DFT results

theta-Al2O3 (space group C2/m, No. 12), (100) surface, 11.6-Å-thick slab | PBEsol+D3 (remark: doubtful: it includes the strain energy of another functional's geometry) | surface energy γ: 1.24 J/m2 [measured: Al2O3 (phase not stated): mean surface energy = 0.9 J/m²]
LiCu3 (space group I4/mmm, No. 139), (100) surface, 9.1-Å-thick slab | WC (remark: doubtful: it includes the strain energy of another functional's geometry) | surface energy γ: 1.30 J/m2
CoCuAl (space group F-43m, No. 216), (110) surface, 7.9-Å-thick slab | r2SCAN (remark: doubtful: it includes the strain energy of another functional's geometry) | surface energy γ: 0.90 J/m2
RhPt (space group R-3m, No. 166), (10-10) surface, 5.5-Å-thick slab | PBE | surface energy γ: 2.16 J/m2